DFT results

Formula & Symmetry & Case & Functional & Result \\
\hline
ScAg5 & F-43m & - & MS-PBEl & density of states within about 0.4 eV of the Fermi level 0.547 states/eV per atom \\
NpSi3 & P4/mmm & neutral Si vacancy (site 2 of 2), 32-atom cell & PBEsol & density of states within about 0.4 eV of the Fermi level 1.256 states/eV per atom; spin polarisation near the Fermi level 0.54 %; largest spin moment on one atom 2.464 μB \\
SrCa3Ir2Au2In8 & Cm & - & r2SCAN+SOC & density of states within about 0.4 eV of the Fermi level 0.430 states/eV per atom \\
hexagonal LaZnSi & P6$_{3}$/mmc & neutral point defect $\mathrm{V_{Zn}}$, 24 atoms per supercell & HSE06 & density of states within about 0.4 eV of the Fermi level 0.521 states/eV per atom \\
monoclinic MgLaCu$_{2}$Si$_{2}$ & C2/m & point defect $\mathrm{Pt_{Cu}}$, site fraction 1/8 & r2SCAN & density of states within about 0.4 eV of the Fermi level 0.351 states/eV per atom \\
rhombohedral LaAuGa$_{2}$ & R$\bar{3}$m & point defect $\mathrm{Si_{Ga}}$, site fraction 1/16 & r2SCAN & density of states within about 0.4 eV of the Fermi level 0.420 states/eV per atom \\
tetragonal Hf$_{4}$RhZn & P4/mmm & - & OFR2 & density of states within about 0.4 eV of the Fermi level 0.651 states/eV per atom \\
tetragonal Zr$_{4}$Ti$_{7}$VMo$_{4}$ & I4mm & near configuration & r2SCAN+D3(BJ)-ATM+SOC & density of states within about 0.4 eV of the Fermi level 1.376 states/eV per atom \\
Mo3ReS6Te2 & P1, no. 1 & Cl_{S} (site 6 of 6), 1 of 12 replaced & vdW-DF-cx & density of states within about 0.4 eV of the Fermi level 0.229 states/eV per atom \\
orthorhombic Hf$_{2}$TaTiO$_{8}$ & C222 & - & PBEsol & density of states within about 0.4 eV of the Fermi level 0.396 states/eV per atom; spin polarisation near the Fermi level 48.69 %; largest spin moment on one atom 0.469 μB \\
tetragonal MgNiSi & P4/nmm & - & HSE06 & density of states within about 0.4 eV of the Fermi level 0.379 states/eV per atom \\
La2FeNiGe4 & Amm2 & - & PBEsol & density of states within about 0.4 eV of the Fermi level 0.731 states/eV per atom; spin polarisation near the Fermi level -23.62 %; largest spin moment on one atom 0.792 μB \\